Computed values

Within GGA-PBE, a free-standing 2D crystal of ordered SnSTe0.5Se0.5 (remark: doubtful: it includes the strain energy of another functional's geometry) is found to have a mixing energy relative to isostructural SnSSe and SnSTe sheets of 2.980 meV per atom.